SiH4 adsorbed on bare α-MoO3(010), coverage 0.77 per nm², intact by r²SCAN+rVV10 (remark: at best metastable, as a reacted form is lower in r2SCAN+rVV10) => shortest nonbonded Si···O distance between adsorbate Si and surface O 3.20 Å, maximum adsorption-induced Si–H bond length change 0.003 Å
SiH₃ bound to hydroxylated α-Al₂O₃(0001), areal density of bridging OH 15.3/nm², molecular adsorbate, areal density 0.73 nm⁻² by r²SCAN+rVV10 => shortest nonbonded Si···O distance between adsorbate Si and surface O 2.94 Å, maximum adsorption-induced Si–H bond length change 0.005 Å